DFT results

Mg2CdZn5O8 (space group R3m), +0.75% biaxial strain in the (0001) plane by GGA-PBE => unit-cell parameter a 3.322 angstrom, lattice constant c 64.96 angstrom, crystal density 4.943 g/cm³, average nearest-neighbor distance 2.006 angstrom, minimum first-shell distance around Mg 1.989 angstrom, maximum first-shell bond length around magnesium 2.023 angstrom
ReMo3S5Se3 (space group Pm), under uniaxial strain of +1% in the [010] direction by PBE+D3(BJ) => unit-cell parameter a 5.510 angstrom, lattice parameter b 3.222 angstrom, lattice constant c 12.29 angstrom, crystal density 6.630 g/cm³, average nearest-neighbor distance 2.422 angstrom, minimum first-shell distance around Re 2.364 angstrom
Hf2VSnSe8 (space group P-3m1) by PBE+D3(BJ) => unit-cell parameter a 3.680 angstrom, lattice constant c 23.82 angstrom, crystal density 6.885 g/cm³, average nearest-neighbor distance 2.639 angstrom, minimum first-shell distance around Hf 2.659 angstrom, maximum first-shell bond length around hafnium 2.661 angstrom
GaCo2LiO4 (space group C2/m), at 8 GPa by GGA-PBEsol => unit-cell parameter a 10.72 angstrom, lattice parameter b 2.776 angstrom, lattice constant c 5.027 angstrom, crystal density 6.106 g/cm³, average nearest-neighbor distance 1.918 angstrom, minimum first-shell distance around Ga 2.077 angstrom
Cr2Fe2NiO8 (space group Cmce) by PBE+U => unit-cell parameter a 6.036 angstrom, lattice parameter b 11.61 angstrom, lattice constant c 8.317 angstrom
Mo3Ti3C4Si2 (space group P3m1), biaxial ε∥ = -0.8%, (0001) plane by GGA-PBEsol => unit-cell parameter a 3.015 angstrom, lattice constant c 17.65 angstrom, crystal density 6.402 g/cm³, average nearest-neighbor distance 2.184 angstrom, minimum first-shell distance around Ti 2.071 angstrom, maximum first-shell bond length around titanium 2.161 angstrom
Ti2CN (space group Cm) by r²SCAN => unit-cell parameter a 9.586 angstrom, lattice parameter b 4.284 angstrom, lattice constant c 6.056 angstrom, crystal density 5.141 g/cm³, average nearest-neighbor distance 2.126 angstrom, angle β between the conventional lattice vectors a and c 108.4 deg
SnZn3MgO6 (space group R3m), under uniaxial strain of +1% in the [1-100] direction by GGA-PBE => unit-cell parameter a 3.405 angstrom, lattice constant c 40.86 angstrom, crystal density 5.324 g/cm³, average nearest-neighbor distance 2.025 angstrom, minimum first-shell distance around Zn 2.012 angstrom, maximum first-shell bond length around zinc 2.280 angstrom
ordered In1.5Al0.5SbBi (space group Cm) by GGA-PBEsol => unit-cell parameter a 15.29 angstrom, lattice parameter b 4.607 angstrom, lattice constant c 8.008 angstrom, crystal density 6.174 g/cm³, average nearest-neighbor distance 2.776 angstrom, angle β between the conventional lattice vectors a and c 99.93 deg
FeCuRbO2 (space group C2/m) by PBE+U => unit-cell parameter a 14.65 angstrom, lattice parameter b 3.558 angstrom, lattice constant c 8.011 angstrom, angle β between the conventional lattice vectors a and c 113.0 deg
CoCrAs (space group P4/nmm) by DFT-LDA => unit-cell parameter a 3.513 angstrom, lattice constant c 5.841 angstrom, crystal density 8.561 g/cm³, average nearest-neighbor distance 2.335 angstrom, minimum first-shell distance around As 2.325 angstrom, maximum first-shell bond length around arsenic 2.523 angstrom
AlBP2 (space group P-4m2) by r²SCAN => unit-cell parameter a 3.487 angstrom, lattice constant c 5.211 angstrom, crystal density 2.615 g/cm³, average nearest-neighbor distance 2.120 angstrom
NiV3P2 (space group Pm) by GGA-PBE => unit-cell parameter a 6.164 angstrom, lattice parameter b 3.322 angstrom, lattice constant c 10.72 angstrom, angle β between the conventional lattice vectors a and c 90.20 deg
GaFe6MgGe5 (space group P-6m2) by GGA-PBE => unit-cell parameter a 5.011 angstrom, lattice constant c 8.122 angstrom
ordered BaTi0.5Zr0.5O3 (space group P4/mmm), at 3 GPa by GGA-PBEsol => unit-cell parameter a 4.082 angstrom, lattice constant c 8.095 angstrom, crystal density 6.275 g/cm³, average nearest-neighbor distance 2.163 angstrom, minimum first-shell distance around Ba 2.818 angstrom, maximum first-shell bond length around barium 2.932 angstrom
SnMn3 (space group P63/mmc), AFM stacking of FM (0001) layers by GGA-PBEsol => unit-cell parameter a 5.370 angstrom, lattice constant c 4.284 angstrom, crystal density 8.800 g/cm³, average nearest-neighbor distance 2.524 angstrom
Ta2LiAgS6 (space group Cmmm) by r²SCAN => unit-cell parameter a 9.187 angstrom, lattice parameter b 9.211 angstrom, lattice constant c 4.749 angstrom, crystal density 5.529 g/cm³, average nearest-neighbor distance 2.486 angstrom
NiFe3As2 (space group Pmc21) by GGA-PBE => unit-cell parameter a 3.685 angstrom, lattice parameter b 6.835 angstrom, lattice constant c 5.984 angstrom
NiPt3Ge2Si2 (space group Pm) by GGA-PBE => unit-cell parameter a 5.589 angstrom, lattice parameter b 3.630 angstrom, lattice constant c 6.049 angstrom, crystal density 11.44 g/cm³, average nearest-neighbor distance 2.427 angstrom, angle β between the conventional lattice vectors a and c 90.52 deg
VFeSr2O6 (space group P4/mmm), at 16 GPa by GGA-PBEsol => unit-cell parameter a 3.727 angstrom, lattice constant c 7.358 angstrom, crystal density 6.141 g/cm³, average nearest-neighbor distance 1.991 angstrom, minimum first-shell distance around V 1.817 angstrom, maximum first-shell bond length around vanadium 1.864 angstrom
Ge3SeTe2 (space group C2/m), at 1 GPa by r²SCAN => unit-cell parameter a 7.131 angstrom, lattice parameter b 12.36 angstrom, lattice constant c 7.121 angstrom, crystal density 6.199 g/cm³, average nearest-neighbor distance 2.867 angstrom, minimum first-shell distance around Se 2.832 angstrom
Hf2PbSrO6 (space group Pmm2), biaxial ε∥ = +1.5%, (001) plane by GGA-PBE => unit-cell parameter a 4.203 angstrom, lattice parameter b 8.424 angstrom, lattice constant c 4.144 angstrom, crystal density 8.463 g/cm³, average nearest-neighbor distance 2.185 angstrom, minimum first-shell distance around Sr 2.782 angstrom
Fe3MgSe4 (space group P-4m2), non-spin-polarized by rev-vdW-DF2 => unit-cell parameter a 3.768 angstrom, lattice constant c 10.91 angstrom, crystal density 5.445 g/cm³, average nearest-neighbor distance 2.386 angstrom
hexagonal CdS, biaxial ε∥ = +1%, (0001) plane by GGA-PBEsol => unit-cell parameter a 4.171 angstrom, lattice constant c 6.657 angstrom, crystal density 4.784 g/cm³, average nearest-neighbor distance 2.535 angstrom, minimum first-shell distance around Cd 2.535 angstrom, maximum first-shell bond length around cadmium 2.536 angstrom; vs experiment: unstrained CdS (P63mc): density 4.82 g/cm³ (300 K); unstrained CdS (hexagonal, P63mc): a = 4.136, c = 6.713 Å